Calculated properties

DFT-r2SCAN gives the Sc-Mg-In compound ScMg3In [R3m] a magnitude of the In quadrupole coupling constant of 188 MHz and a highest nuclear quadrupole resonance frequency of indium of 31.3 MHz.

DFT-r2SCAN gives the Zr-Ti-Ir-In compound Zr2TiIr2In3 [Amm2] a shear modulus of 63.0 GPa, a Young's modulus of 164 GPa, a Poisson's ratio (μ) of 0.30, a D_calc of 10.3 g/cc, a bulk modulus under hydrostatic loading of 137 GPa and a universal anisotropy factor AU of 0.19.

DFT-r2SCAN predicts that Na4O9Si3Sr [R32] has a ⟨V_Bader⟩(Na) of 8.9 Å³, a ⟨V_Bader⟩(Sr) of 16.1 Å³, a ⟨V_Bader⟩(Si) of 2.8 Å³ and a ⟨V_Bader⟩(O) of 17.8 Å³.

DFT-r2SCAN gives MgGa4Al [P6/mmm] a spectral extent of optical hyperbolicity of 0.00 eV and an average interband ε₂ between 800 and 2500 nm of 94.

DFT-r2SCAN predicts that TlCu2S2 (thallium copper sulfide) [I4/mmm] has a wavelength at the reflectance minimum of 470 nm and a reflectivity at the dip wavelength of 23 %.

DFT-r2SCAN gives CeCoAl4 [Pmma] an average partial charge on cerium by Bader partitioning of 1.18 e, an average partial charge on cobalt by Bader partitioning of -4.12 e and an average partial charge on aluminum by Bader partitioning of 0.74 e.

r²SCAN+rVV10 predicts that YInTe2 (yttrium indium telluride) [Pmmn] has a minimum Y–Te interatomic distance of 3.02 Å and a minimum In–Te interatomic distance of 3.23 Å.

DFT-r2SCAN gives CaLaPd5P2 [P4/mmm] an absorption cross section per particle volume (C_abs/V) for a small sphere immersed in water, 400 to 700 nm of 20 μm²/μm³ and an absorption cross section per particle volume (C_abs/V) for a small sphere immersed in water, 700 to 1350 nm of 4.4 μm²/μm³.

DFT-r2SCAN gives Yb7Co4InGe12 (ytterbium cobalt indium germanide) [P4/m] a plasma frequency of 2.21 eV, an rms electron group velocity at EF of 2.17 ×10⁵ m/s, a figure of merit ρ0λ of 23.6 ×10⁻¹⁶ Ω m², a ħω_p,min of 1.43 eV, a highest plasma frequency ωp in any direction of 3.26 eV and a ρλ along the most favorable axis of 12.0 ×10⁻¹⁶ Ω m².

DFT-r2SCAN gives CaY2Ge2 [P4/mbm] a calculated bandgap energy of 0.00 eV.

DFT-r2SCAN predicts that Cu6GaGe (copper gallium germanide) [P-6m2] has a volume of 12.3 Å³/atom.

DFT-r2SCAN predicts that MnFeAs (manganese iron arsenide) [P-62m] has a C11 of 157 GPa, a C12 of 54.1 GPa, a C13 of 52.0 GPa, a C33 of 131 GPa and a C44 of 46.2 GPa.

DFT-r2SCAN predicts that ZrPd4Pt [Cmmm] has a plasma frequency of 4.25 eV, an rms electron group velocity at EF of 5.31 ×10⁵ m/s, a figure of merit ρ0λ of 15.5 ×10⁻¹⁶ Ω m², a ħω_p,min of 3.95 eV, a highest plasma frequency ωp in any direction of 4.45 eV and a ρλ along the most favorable axis of 14.5 ×10⁻¹⁶ Ω m².

DFT-r2SCAN predicts that YMgRh2Si2 [P-3m1] has an EFG tensor eigenvalue Vzz for Rh of 2.51 ×10²¹ V/m², an EFG asymmetry parameter η at the Rh site of 0.00, an EFG tensor eigenvalue Vzz for Si of -0.58 ×10²¹ V/m² and an EFG asymmetry parameter η at the Si site of 0.00.

DFT-r2SCAN gives ZnGaAl [C2/m] a perceptual lightness L* of 94, an a* of -1, a b* of 0.00 and a colour coordinate C* (CIELAB) of 1.

DFT-r2SCAN gives V2WGe6 (vanadium tungsten germanide) [C222] a volume of 14.7 Å³/atom.

r²SCAN+rVV10 shifted to the HSE06 gap predicts that I2OSr2 [Ibam] has a direct absorption onset at α = 1 μm⁻¹ of 4.69 eV, a calculated E_onset − Eg of 0.35 eV, a direct absorption onset at α = 10 μm⁻¹ of 5.46 eV, an optical absorption coefficient for vertical transitions at a wavelength of 589 nm of 0.00 per μm and an ideal solar conversion efficiency of a 0.5 micron thick PV cell without phonon-assisted absorption of 0.0 %.

DFT-r2SCAN predicts that the Ti-In compound Ti2In3 [P4/m] (remark: metallic, and in good metals electrons carry most of the heat) has a bulk-to-shear modulus ratio of 1.65, a vl of 4.64 km s⁻¹, a transverse sound velocity of 2.68 km s⁻¹, an average speed of sound of 2.98 km s⁻¹, a Debye temperature of 328 K and a minimum lattice thermal conductivity of 0.76 W/m·K.

DFT-r2SCAN gives the Ta-Nb-Mo compound Ta2Nb3Mo2 [R-3m] a perceptual lightness L* of 80, an a* of 1, a b* of 1 and a colour coordinate C* (CIELAB) of 2.

r²SCAN+U gives Rb3PuV2O8 (rubidium plutonium vanadium oxide) [P-3m1] a depth of the opposite-spin VBM below the overall VBM of 2.38 eV and an energy of the other spin channel's band edge above the conduction band minimum of 0.23 eV.

r²SCAN+rVV10 shifted to the HSE06 gap predicts that C28H22N4O2 [P-1] has a RI (long-wavelength limit) of 1.87, a high-frequency dielectric constant ε∞ of 3.51, a refractive index at 589 nm of 1.97, a birefringence Δn at long wavelengths of 0.374, a Δn(589 nm) of 0.499 and an Abbe value of 11.

r²SCAN+rVV10 gives Rb2BiPuTe4 [P2/m] a me* along b of 3.0 m0.

r²SCAN+U gives CuMnAsO6 [P-31c] a ⟨V_Bader⟩(Cu) of 8.3 Å³, a ⟨V_Bader⟩(Mn) of 6.4 Å³, a ⟨V_Bader⟩(As) of 5.7 Å³ and a ⟨V_Bader⟩(O) of 10.8 Å³.

r²SCAN+U gives ZnNiPuO6 [C2/c] a hole effective mass mh* at 29° to the [10−1] axis of 4.7 m0, a [101] hole mass of 11 m0 and a hole mass along the b-axis of 18 m0.

DFT-r2SCAN predicts that the La-Co compound La4Co [I41/amd] has a C11 of 51.9 GPa, a C12 of 27.4 GPa, a C13 of 17.5 GPa, a C33 of 43.6 GPa, a C44 of 12.3 GPa and a C66 of 14.9 GPa.

DFT-r2SCAN predicts that Cu10Si3 (copper silicide) [P63/m] has a density of states at the Fermi level of 0.20 per eV per atom.

r²SCAN+U gives Bi3MnO6 (bismuth manganese oxide) [Cmc21] a volume of 14.9 Å³/atom.

DFT-r2SCAN gives the Nb-Rh-Ir compound Nb5Rh4Ir [P4/mmm] a niobium 4d occupation number per atom of 4.1, a DOS-weighted average of E − EF over occupied Nb 4d states of -2.51 eV, a rhodium 4d occupation number per atom of 8.2, a DOS-weighted average of E − EF over occupied Rh 4d states of -2.96 eV, an iridium 5d occupation number per atom of 7.8 and a DOS-weighted average of E − EF over occupied Ir 5d states of -3.31 eV.

DFT-r2SCAN predicts that L21 MnNi2Si has a nickel site moment of 0.33 μ_B and a manganese site moment of 3.58 μ_B.

DFT-r2SCAN predicts that CuCrZrS4 (copper chromium zirconium sulfide) [Imma] has a magnetization M of 0.00 μ_B/atom.

DFT-r2SCAN gives ScFe6Ge6 (scandium iron germanide) [P6/mmm] a ⟨V_Bader⟩(Sc) of 10.9 Å³, a ⟨V_Bader⟩(Fe) of 11.5 Å³ and a ⟨V_Bader⟩(Ge) of 16.6 Å³.

r²SCAN+rVV10 gives CsPuH2Cl8 [P-1] a ΔEf of -1.54 eV per atom.